regular O atom near the a-SiO2/a-InGaZnO4 interface, 0.1 Å into the amorphous SiO2 from interface 2, total charge +1, reaction: O-H → H on another O, sought towards the channel's middle | HSE06 + transition-state theory with a kT/h prefactor (remark: one path at one site in one model; not checked against measurements) | lg(kf/s⁻¹), ZPE-corrected, at 125 °C: 3.9 | lg(kf/s⁻¹), ZPE-corrected, at 400 °C: 7.8 | log10 k_−1 (k_−1 in s⁻¹, reverse step, ZPE-corrected) at 125 °C: -1.7 | log10 k_−1 (k_−1 in s⁻¹, reverse step, ZPE-corrected) at 400 °C: 4.5
H-transfer step from adsorbed CH3CHC(O)CHCCHC to the Ru(0001) surface, CH3CHC(O)CHCCHC* → CH2CHC(O)CHCCHC* + H* | rev-vdW-DF2 (remark: this method missed its lab check) | activation energy from the adsorbed reactant: 0.33 eV
conversion of HF and Ge(OH)(GeH3)3 to GeH4 and GeF(OH)(GeH3)2 in an aqueous medium, purely implicit solvation in pure water, undissociated molecules at 1 M | PBE0-D3(BJ)/SMD//B3LYP-D4 (remark: checked against only a few measurements; the continuum hydrates HF too weakly) | reaction Gibbs energy ΔrG at 25 °C: -30.5 kJ mol⁻¹
one Cd atom on a perfect, vacancy-free 1T-SnS2 ML sheet (freestanding), relaxed adsorption geometry | r2SCAN+rVV10 (remark: this method missed its lab check) | vertical distance from the sheet midplane: 3.13 Å
gas-phase dissociation SiF4(py) → SiF3(py) + F, py: pyridine | ωB97M-V//ωB97X-D3(BJ) (remark: not checked against measurements) | BDE at 0 K: 5.67 eV
β-Ga2O3 [C2/m], C on O's site next to Cl on O's site, charge -1, on the O site with 4 Ga at 1.87 to 2.07 Å and the O site with 3 Ga at 1.84 to 1.94 Å, atom: Ga with 1 C at 1.95 Å, 4 O at 1.98 to 2.09 Å and 1 Cl at 2.50 Å, 1.9 Å from the defect | PBEsol ΔSCF on r2SCAN geometries (remark: such values missed their lab check, which had only other elements) | ΔEB(Ga 2p) relative to the same site in the perfect lattice: -0.95 eV | Ga 2p core-level shift with respect to the site-averaged pristine bulk value: -1.01 eV
GeAsSe [Pnna, No. 52], Ni at an interstitial site, μi = μi(pure element) for every species | rev-vdW-DF2 with HSE06 band edges (remark: a lower state may be missing; not checked against measurements) | formation energy for EF in the middle of the band gap: 0.66 eV | favoured charge state with the Fermi energy at the middle of the band gap: 0.00 e
HNMe2 adsorbed on α-quartz SiO2(0001) with 9.7 geminal silanols per nm², intact molecule, surface coverage 0.70 nm^-2 | rev-vdW-DF2//r2SCAN+rVV10 (remark: the same calculation in r2SCAN+rVV10 missed its lab check) | E_slab+ads − E_slab − E_ads,free: -0.82 eV
gaseous ethylenediamine, C atom (bonded to 2 H, N and C; one of 2 alike), gas phase, single molecule | r2SCAN on r2SCAN+rVV10 geometries | C Bader charge (ground state): 0.40 e | q_Bader(C) with the core hole (hole charge included): -0.75 e | difference between the highest and lowest initial-state C 1s shifts of like atoms: 0.09 eV
TaN [P-6m2], free-standing 0.72 nm thick (0001) film, 5 atomic layers, both faces Ta-terminated, with 6.7 Cl atoms/nm² adsorbed in an ordered layer on the top face, 300 K, current along [1-100] | PBEsol on rescaled r2SCAN geometries (remark: not checked against measurements; a slightly lower magnetic state may exist; the adsorbed atoms are so close that they probably repel and overlap) | ballistic conductance per unit width at E − EF = -0.2 eV: 6.39 G₀/nm | ballistic conductance per unit width at E − EF = -0.1 eV: 5.61 G₀/nm | ballistic conductance per unit width at E − EF = +0.1 eV: 3.51 G₀/nm | ballistic conductance per unit width at E − EF = +0.2 eV: 2.77 G₀/nm
surface reaction Si2H6(ad) → SiH3SiH2(ad) + H(ad) on the Si termination of C54-TiSi2(111) in the presence of 8.8 preadsorbed Br atoms per nm², cell cross-section 1.36 nm^2 | rev-vdW-DF2 (remark: this method missed its lab check on clean surfaces' barriers; the surface itself rearranges; the layer rearranges into a higher form than its reference, and a lower one may exist; an adsorbed state may be short-lived; the layer has a lower arrangement that the search missed; the search may have missed a lower arrangement of the layer; may include a further rebuilding of the surface; the layer is metastable) | reverse Ea relative to isolated adsorbed products: 1.25 eV
conversion of H2O and Ge(GeH3)4 to GeH4 and Ge(OH)(GeH3)3 in an aqueous medium, purely implicit solvation in pure water, undissociated molecules at 1 M | PBE0-D3(BJ)/SMD//B3LYP-D4 (remark: checked against only a few measurements) | reaction Gibbs energy ΔrG at 25 °C: 34.6 kJ mol⁻¹